DFT results

With r2SCAN+rVV10//rev-vdW-DF2, we obtain for MoO2I on the (110) surface of molybdenum precovered with 8.9 carbon atoms per nm² (surface cell area 1.12 nm²) (remark: the same calculation in rev-vdW-DF2 missed its lab check on clean surfaces; the surface itself rearranges; the layer rearranges into a higher form than its reference, and a lower one may exist; a bond is so stretched that an adsorbate may be little more than its pieces; an adsorbed state may be short-lived; the layer has a lower arrangement that the search missed; may include a further rebuilding of the surface) an adsorption energy relative to that on the clean surface (positive = destabilized) of 0.37 eV.